Compound, Space group, System, Functional, Remark, Result
zircon-type hafnium silicate, -, "hafnium vacancy, μ_tot(q = -1) = 1 μB, μ_tot(q = -2) = 0 μB", r²SCAN, one charge is never the lowest (negative U), mass-weighted displacement ΔQ between the charge states (-1/-2) 1.86 amu^½ Å; largest displacement of an atom between the charge states (-1/-2) 0.10 Å
InGaZnO4, P2/m, "Li on Zn's site next to interstitial H, with its cations ordered, net spin 1 μB at charge +1 and 0 μB at charge 0", HSE, -, mass-weighted displacement ΔQ between the charge states (+1/0) 2.62 amu^½ Å; largest displacement of an atom between the charge states (+1/0) 0.14 Å